First-principles data

SnGe7Si4 [P3m1] was studied in GFN1-xTB (tight binding), where its shear modulus (Hill average) equals 26.24 GPa, its Young's modulus (Hill average) equals 70.18 GPa, its elastic constant C11 equals 104.7 GPa, its elastic constant C12 equals 57.74 GPa, its elastic constant C13 equals 46.44 GPa and its elastic constant C33 equals 137.3 GPa.

Within rev-vdW-DF2, a neutral tellurium antisite on the antimony site in rhombohedral GeBiSbTe4 [R3m, no. 160] (28 atoms per supercell, pure elements as reference) is found to have a formation energy of 0.89 eV.